First-principles data

Task: estimate the r2SCAN result for an O vacancy near the interface of HfO₂/SiO₂ on the Si(001) substrate (a-SiO₂ on the top Si(001) face, 0.1 Å into the SiO₂ from interface 1, site coordination 2 Si) (remark: one site in one model; one charge is only metastable; a lower electronic state wasn't relaxed; the same calculation in HSE06 missed its lab check).
Answer: 0/-2 trap level above the silicon valence band edge 1.96 eV

Task: estimate the HSE06-D3//r2SCAN+rVV10 result for HCl on fluorinated cubic bixbyite Y₂O₃(111) with F_br at 3.1 nm⁻² (coverage 0.52 per nm², reacted: split into Cl (on Y) and H (on O), 1 Cl-H bond opened) (remark: not checked against measurements; other products may be lower).
Answer: reactive chemisorption energy, gas-phase reference (negative = exothermic) -2.83 eV

Q: What does r2SCAN+rVV10 give for the reaction Hf(NEtMe)4 → C12H31HfN4* + H* (by C-H scission; Hf(NEtMe)4 = tetrakis(ethylmethylamido)hafnium) at a full inhibitor layer of bis(dimethylamino)dimethylsilane (bound by SiMe2(NMe2)2 → SiC6H17N2* + ½ H2; 1.9 per nm²) on clean (0001) facet of Ru (1.57 nm² supercell) (remark: the inhibitors move aside, over an unknown barrier)?
A: The Bader net atomic charge of the reacting C at the saddle point is -0.16 e and the Bader net atomic charge of the reacting H at the saddle point is -0.06 e.

Task: estimate the rev-vdW-DF2 result for the dissociation step *CH₂C(O)CHCO → *CH₂C(CH)O + *CO on the (111) facet of Ni.
Answer: C–C distance at the transition state (breaking bond) 1.86 Å, abs(ν_imag) at the TS, rigid slab 426 cm⁻¹, net Bader charge of the adsorbate at the transition state -1.09 e and ΔE_ZPE‡ for the forward reaction -0.06 eV

Q: What does binary-encounter-Bethe (BEB) theory on Hartree-Fock orbitals with an ωB97M-V threshold give for gaseous MoO2(Me-amd)2 (name: bis(N,N'-dimethylacetamidinato)dioxomolybdenum) (remark: not checked against measurements; Hartree-Fock's electronic state may differ from DFT's)?
A: The maximum total electron-impact ionization cross section is 33.6 Å² and the electron energy at the peak of the ionisation cross section is 82 eV.

Q: What does rev-vdW-DF2 give for the reaction SiHOH* → SiOH* + H* on Mo(321) (remark: this method missed its lab check)?
A: The intrinsic activation energy of the surface step, from the adsorbed reactant is 0.03 eV.

Q: What does r2SCAN give for Hf₆NiSb₂ (P6̄2m) (structure optimized with r2SCAN)?
A: The ballistic conductance per unit area across the (0001) plane is 0.761 ×10¹⁵ S/m², the ballistic conductance per unit area across the (101̄0) plane is 0.146 ×10¹⁵ S/m², the ballistic conductance per unit area across the (112̄0) plane is 0.145 ×10¹⁵ S/m² and the ballistic conductance per unit area across the (101̄1) plane is 0.672 ×10¹⁵ S/m².

Task: estimate the r2SCAN result for a Be-on-Zr substitution (Be(Zr)) in t-zirconium(IV) oxide (remark: this charge state isn't settled).
Answer: Q_Bader(Be), q = +4 1.76 e, Q_Bader(Be), q = +3 1.76 e and Q_Bader(Be), q = -2 1.77 e

Q: What does HSE06 on r2SCAN geometries give for an O atom (bonded to 2 In and 1 Zn; 1.73 Å from the defect) at interstitial H (charge -1; as a hydroxyl; nearest metals Zn at 2.6 Å, In at 2.6 Å, In at 2.7 Å, Ga at 3.0 Å and In at 3.4 Å) in a-InGaZnO₄ cooled at a rate of 270 × 10¹² K/s (remark: such values missed their lab check; a learned potential made the glass; metals trap two of the electrons, and in HSE06 such forms are almost never as stable as charge +1)?
A: The ¹⁷O quadrupolar coupling constant C_Q is 3.23 MHz.

Q: What does r2SCAN give for B at the coincidence interface of W(001) with TiN(001) (substituting for W 1.9 Å from the interface plane, one solute atom per 0.80 nm², matched at 8:9 surface cells, rotated by 45°, TiN strained by -0.2% and -0.2%) (remark: not checked against measurements; an idealized interface, with no sites tried inside the TiN)?
A: The energy of the segregated solute minus that of the solute on an interstitial site in bulk W is -3.24 eV.

Q: What does ωB97X-D3(BJ) give for gaseous SiCl(OMe)2⁺ (singlet, cation of: chlorodimethoxosilicon)?
A: The vibrational zero-point energy is 2.423 eV.

Task: estimate the LAK on r2SCAN geometries result for an O atom (bonded to 3 In and 1 Zn at 2.02 to 2.22 Å) in amorphous In-Ga-Zn oxide (In:Ga:Zn = 3:1:1) (defect-free, quenched sample 3) (remark: such values missed their lab check; a learned potential made the glass).
Answer: ¹⁷O quadrupolar coupling constant C_Q 2.10 MHz

Task: estimate the HSE06 on r2SCAN geometries result for an H atom (neighbours Ga at 1.54 Å (which has 3 O); nearest O at 2.35 and 2.64 Å; H at 2.21 Å) at an O vacancy holding two H (charge 0; as two H on metals; the missing O was bonded to 1 In and 2 Ga; nearest metals Ga at 1.9 Å, Ga at 2.0 Å, In at 2.2 Å, In at 3.5 Å and Ga at 3.7 Å) in amorphous ternary oxide containing indium and gallium in a mole ratio of 1 to 1 (remark: such values missed their lab check, which had only other elements; a learned potential made the glass).
Answer: C_Q (e²qQ/h) of ²H 0.087 MHz and η (EFG) 0.14

Q: What does LAK on r2SCAN geometries give for an O atom (bonded to 1 In, 1 Ga and 1 Zn; 3.23 Å from the defect) at an O vacancy (charge 0; the missing O was bonded to 1 In, 1 Ga and 1 Zn; nearest metals Ga at 1.4 Å, In at 1.8 Å, Zn at 2.4 Å, Zn at 3.2 Å and Zn at 3.3 Å) in amorphous multicomponent oxide with In, Ga and Zn cations in a mole ratio of 1:1:2 (remark: such values missed their lab check; a learned potential made the glass)?
A: The ¹⁷O quadrupolar coupling constant C_Q is 5.01 MHz.

Task: estimate the scalar-relativistic r2SCAN result for the phosphorus–tantalum neutral-atom pair in isolation (energetically most favorable electronic state identified).
Answer: energy gap between the two lowest electronic configurations found at 0.25 Å 0.48 eV, energy gap between the two lowest electronic configurations found at 0.9 Å 0.32 eV, energy gap between the two lowest electronic configurations found at 1 Å 0.89 eV, energy gap between the two lowest electronic configurations found at 1.1 Å 0.11 eV, energy gap between the two lowest electronic configurations found at 1.2 Å 0.09 eV and energy gap between the two lowest electronic configurations found at 1.3 Å 0.29 eV

Q: What does PBEsol on r2SCAN geometries give for the coherent twin boundary on (111) in AlP (F-43m) (a rotation twin) (remark: not checked against measurements)?
A: The fault energy per unit area is 3.1 mJ/m².

Q: What does PBEsol ΔSCF on r2SCAN+rVV10 geometries give for an N atom (in C8H23N4Ti; bonded to 2 C and Ti, and to W of the surface; one of 3 alike) of reacted Ti(NMe2)4 (split into C8H23N4Ti (on W) and H (on W)) on uncovered (110) face of tungsten (at a coverage of 0.88/nm²) (remark: not checked against measurements; other products may be lower)?
A: The N 1s core-electron binding energy shift (ΔCEBE) referenced to N attached to 2 C and one Ti in gaseous Ti(N(CH3)2)4 after addition of the work function of the surface without adsorbates is 0.92 eV.

Q: What does HSE06 on r2SCAN geometries give for the intrinsic stacking fault on (111) in aluminium arsenide (AlAs) (F4̄3m) (2% biaxial compressive strain in the plane, periodic repeat of 46 Å) (remark: not checked against measurements)?
A: The calculated reference band gap, defect-free bulk is 1.916 eV.

Task: estimate the r2SCAN+rVV10 result for interstitial P (Pᵢ) in diarsenic triselenide (As₂Se₃) (C2/m) (remark: this charge state isn't settled).
Answer: nearest-neighbor P-Se distance (charge state +5) 2.19 Å, nearest-neighbor P-Se distance (charge state +3) 2.24 Å and nearest-neighbor P-Se distance (charge state -1) 2.18 Å

Q: What does r2SCAN+rVV10 give for Sc adatom on free-standing 1L 1H-WSe₂ with one V_W point defect (remark: this method missed its lab check)?
A: The depth of the deepest binding site below the free-atom energy (positive if bound) is 10.37 eV, the E_TS − E_free atom for penetration through the sheet is -5.71 eV, the energy change on moving one Sc atom from the bulk to its most stable site is -6.17 eV, the E_TS for penetration vs. bulk Sc is -1.51 eV, the energy relative to an adatom on the pristine sheet at its deepest site is -8.79 eV and the ΔE_TS for passing through the sheet (ref. adatom on pristine sheet) is -4.13 eV.

Task: estimate the harmonic transition-state theory on optB88-vdW//rev-vdW-DF2 result for the dissociation of RhCl(CO)₂* into RhCl(CO)* and CO* on the Rh(111) surface precovered with CO at 7.9 nm⁻² (surface cell area 1.01 nm²) (remark: the same calculation in rev-vdW-DF2 missed its lab check on clean surfaces' barriers; an adsorbed state may be short-lived; may be too fast, as any rise to the separated fragments isn't counted).
Answer: log10(k_1/s⁻¹), forward step, T = 200 °C 8.5, log10(k_1/s⁻¹), forward step, T = 300 °C 9.2 and log10(k_1/s⁻¹), forward step, T = 400 °C 9.7

Task: estimate the PBEsol result for polar orthorhombic (Pca21) Hf0.5Zr0.5O2 with W on 6.25% of the cation sites and compensating vacancies on 3.12% of the cation sites (stress-free, one quasi-random Zr15Hf14W2O64 cell) (remark: not checked against measurements).
Answer: ⟨ε_∞⟩ 5.45

Task: estimate the RPBE result for the vacancy–Cr complex (V(Ti)–Cr(Ti)) in C54 titanium disilicide (in the energetically most favorable arrangement on its migration route) (remark: not checked against measurements).
Answer: local moment of the impurity atom 0.0 μB and ΔM_tot (defective minus pristine cell) 0.0 μB

Q: What does PBE0-D3(BJ)//ωB97X-D3(BJ) give for ion-pair production in the gas phase (e + SbO(OH) → SbO⁺ + OH⁻ + e) (remark: not checked against measurements)?
A: The thermochemical reaction threshold ΔE(0 K) is 10.20 eV.